Compound	Space group	Functional	N(E) within ~0.2 eV of EF [states/eV per atom]
ZrCu2P2	P-3m1, #164	DFT (LDA)	0.143